We ran optB86b-vdW on r²SCAN geometries on Si in solid solution in titanium carbide (Fm-3m) (chemical potentials bounded by the elemental phases or spontaneous vacancy formation, competing compounds not considered) (remark: the same calculation in r2SCAN missed its lab check) and found that its Ti-rich equilibrium activation enthalpy of diffusion via V_C, with its most stable site as the zero of energy is 2.16 eV and its activation energy for C-vacancy-mediated diffusion at equilibrium under C-rich conditions, referenced to the most stable site is 3.92 eV.
When Zn in solid solution in tantalum carbide (Fm-3m) (chemical potentials bounded by the elemental phases or spontaneous vacancy formation, competing compounds not considered) is calculated with RPBE on r²SCAN geometries (remark: the same calculation in r2SCAN missed its lab check), the Ta-rich equilibrium activation enthalpy of diffusion via V_C, with its most stable site as the zero of energy is 4.03 eV and the activation energy for C-vacancy-mediated diffusion at equilibrium under C-rich conditions, referenced to the most stable site is 5.28 eV.